Formula & System & Theory & Shortest Al–O bond [Å] & Largest bond length d(Al–O) [Å] \\
\hline
bare (1$\bar{1}$02) surface of α-Al$_{2}$O$_{3}$ & surface Al atom (bonded to 5 O; 0.4 Å below the surface's top heavy atom; one of 10 alike) & r2SCAN+rVV10 & 1.77 & 1.99 \\